Calculated properties

| Crystal | Symmetry | Case | Method | Density of states within about 0.2 eV of the Fermi level [states/eV per atom] |
|---|---|---|---|---|
| Ru1 Ti5 | Cmmm, No. 65 | [100] axis strained by +3%, remaining dimensions unchanged | TM | 1.235 |